First-principles data

Within binary-encounter-Bethe (BEB) theory on Hartree-Fock orbitals with an ωB97M-V threshold, gaseous C2HF3 (name: trifluoroethylene) (remark: not checked against measurements) is found to have a k<sub>iz</sub> (Maxwellian, T<sub>e</sub> = 2 eV) of 7.2e-17 m³/s, a k<sub>iz</sub> (Maxwellian, T<sub>e</sub> = 3 eV) of 5.9e-16 m³/s, a k<sub>iz</sub> (Maxwellian, T<sub>e</sub> = 5 eV) of 4.2e-15 m³/s and a k<sub>iz</sub> (Maxwellian, T<sub>e</sub> = 10 eV) of 2.7e-14 m³/s. aqueous-phase Si–N bond cleavage by H2O in the silicon nitride model cluster SiF<sub>3</sub>-NH<sub>2</sub> (3 further explicit waters, in pure water, associative path) was studied in ωB97M-V/SMD//B3LYP-D4 (remark: this method missed its lab check; ωB97M-V's Si-N barriers are far below those from measured etch rates), where its contribution of the gas-phase electronic energy to Δ‡G at T = 25 °C equals 13.7 kJ mol⁻¹, its continuum solvation component of the Gibbs free energy barrier at 25 °C equals 45.6 kJ mol⁻¹, its zero-point correction to the Gibbs free energy barrier at 25 °C equals -13.9 kJ mol⁻¹, its thermal correction to ΔH‡ at 25 °C (ZPE not included) equals 5.3 kJ mol⁻¹ and its ΔG‡ − ΔH‡ at 25 °C (entropic term, −TΔS‡) equals -14.6 kJ mol⁻¹. Within r2SCAN+rVV10, anatase TiO2 with 2 In for Ti and 1 O vacancy in 8 formula units (lowest arrangement found, stress-free, space group P1, the ideal anatase cell's axes a ≤ b) (remark: not checked against measurements; the anatase cell is probably only metastable; the anatase cell is partly reconstructed) is found to have a unit-cell dimension a of 3.401 Å, a unit-cell dimension b of 3.667 Å, a length of lattice vector c of 10.900 Å, a volume per f.u. of 32.80 Å³ and a max. cell-angle deviation from 90° of 13.9 deg. Within r2SCAN+rVV10, AlMe2Cl adsorbed on fluorinated MgO(111), with 13.1 bridging F per nm² (coverage 1.09 per nm², intact) is found to have a net QTAIM charge of the adsorbate of 0.04 e and a vacuum level shift upon adsorption of 0.55 eV. Within HSE06 on r2SCAN geometries, a Zn atom (neighbours O at 1.96, 1.96, 2.00 and 2.00 Å; H at 1.69 Å; nearest metal Zn at 2.96 Å; 1.69 Å from the defect) at interstitial H (charge 0; as H on metal; nearest metals Zn at 1.7 Å, In at 2.1 Å, In at 2.5 Å, Zn at 2.9 Å and Zn at 3.0 Å) in a-InZnO (In:Zn = 1:2) (remark: a learned potential made the glass; the structure isn't a minimum in HSE06; this form is never the stable one in HSE06) is found to have a l = 0 component of the spin population in the atom's PAW augmentation sphere of -0.014 electrons, a p-orbital spin population in the atom's PAW sphere of -0.007 electrons and a d component of the site-projected spin magnetisation (PAW sphere) of 0.085 electrons. Within hybrid DFT (HSE06), an interstitial F atom in hexagonal GaN (charge 0, spin 1/2, about Cs symmetry, nucleus: Ga with 4 N at 1.88 to 1.95 Å, 1.88 Å from the atom with the most spin) (remark: this charge is never the stable one; the isotropic part lacks core polarization) is found to have a gallium-69 hyperfine parameter along the principal axis of weakest coupling of -102 MHz, a middle principal value of A(⁶⁹Ga) by magnitude of -108 MHz and a gallium-69 hyperfine parameter along the principal axis of strongest coupling of -109 MHz. Within transition-state theory on optB88-vdW//r2SCAN+rVV10, imidazole adsorbed on bare W(110) surface (1.13 nm² cell) (remark: not checked against measurements) is found to have an Arrhenius activation energy of molecular desorption at 250 °C of 2.32 eV, a log10 of the molecular desorption rate constant in s⁻¹ at 150 °C of -8.5, a log10 of the molecular desorption rate constant in s⁻¹ at 250 °C of -3.2, a log10 of the molecular desorption rate constant in s⁻¹ at 350 °C of 0.3 and a log10 of the molecular desorption rate constant in s⁻¹ at 450 °C of 2.9. L12 Al<sub>3</sub>Sc was studied in TASK (remark: not checked against measurements), where its Fermi surface area (both spin channels included) equals 22.7 Å⁻², its ⟨v<sub>F</sub>⟩ equals 10.2 ×10⁵ m/s and its electronic density of states at the Fermi energy, N(E<sub>F</sub>) equals 0.265 states/(eV atom). Within rev-vdW-DF2, Ir(EtCp)(chd) adsorbed on Ir(211) precovered with 7.7 O per nm² (1.82 nm² cell, chd: 1,3-cyclohexadiene) is found to have a net atoms-in-molecules (AIM) charge of the adsorbate of 0.68 e, an adsorption-induced work function change of -1.70 eV and a top harmonic vibrational frequency of the adsorbed species of 3144 cm⁻¹. An O atom (bonded to 3 In, 1 Ga and 1 Zn; 3.94 Å from the defect) at an O vacancy (charge +2; the missing O was bonded to 1 In, 1 Ga and 2 Zn; nearest metals Zn at 1.9 Å, Ga at 2.1 Å, Zn at 2.5 Å, In at 3.0 Å and Ga at 3.1 Å) in non-crystalline InGaZnO<sub>4</sub> was studied in DFT (r2SCAN) (remark: such values missed their lab check; a learned potential made the glass), where its ¹⁷O QCC (C_Q) equals 2.20 MHz and its EFG tensor asymmetry equals 0.39. CH<sub>3</sub>CCC(CH<sub>3</sub>)O on Al/Rh-terminated RhAl(110) was studied in r2SCAN+rVV10//rev-vdW-DF2 (remark: the same calculation in rev-vdW-DF2 missed its lab check), where its adsorption energy E<sub>ads</sub> (negative = bound) equals -3.04 eV and its formation energy referenced to gas-phase CH<sub>4</sub>, H<sub>2</sub>O and H<sub>2</sub> equals 5.26 eV. Si–N bond rupture upon H<sub>3</sub>PO<sub>4</sub> attack on the silicon nitride model compound Si(NHSiH<sub>3</sub>)<sub>2</sub>F-NHSiH<sub>3</sub> in aqueous media (3 further explicit waters, etchant at 1 mol/L, associative path) was studied in LC-ωPBE-D3(BJ)/SMD//B3LYP-D4 (remark: this method missed its lab check; the change with temperature is unreliable; ωB97M-V's Si-N barriers are far below those from measured etch rates), where its common logarithm of the transition-state theory (TST) rate per bond per second in 1 molar etchant at 80 °C equals 5.1 and its common logarithm of the transition-state theory (TST) rate per bond per second in 1 molar etchant at 160 °C equals 4.7. Within PBE0-D3(BJ)//ωB97X-D3(BJ), the gas-phase ion-pair formation e⁻ + SiH3(SiMe3) → SiH2(SiMe3)⁺ + H⁻ + e⁻ (remark: not checked against measurements) is found to have a minimum energy thermochemically required for the reaction at 0 K of 10.11 eV. AlH3F adsorbed on Al-terminated RuAl(100) was studied in RPBE//rev-vdW-DF2 (remark: the same calculation in rev-vdW-DF2 missed its lab check), where its energy of formation from Al(s), HF(g) and H<sub>2</sub>(g) equals -3.01 eV. Within G0W0@r2SCAN + r2SCAN relaxation energies, an interstitial Cr atom in tetragonal BaTiO<sub>3</sub> (P4mm, #99) (remark: the perfect host is probably unstable at 0 K; a lower state may be missing; less sure for a partly filled d or f shell; an unsure finite-size correction; a charge may not be stable; the host's gap is unsure; not converged with the cell's size; not checked against measurements) is found to have an ε(+6/+5) − E<sub>v</sub> of 0.36 eV. The reaction Si-Si + NH3 → Si-NH2 + H-Si of one molecule with one Si-Si bond in amorphous SiC:H with a hydrogen content of 42 at.% (simulation cell Si<sub>40</sub>C<sub>44</sub>H<sub>60</sub>) (at one 2.47 Å bond picked for a low transition state, with the attacked Si bonded to 3 C and 1 Si, and the leaving Si to 3 C and 1 Si at angles of 101°, 110° and 119° to the bond, before the molecule comes) was studied in r2SCAN+rVV10 (remark: the glass is a bond-switching model), where its partial charge of the attacked silicon from Bader analysis equals 2.02 e and its leaving Si Bader charge equals 1.96 e.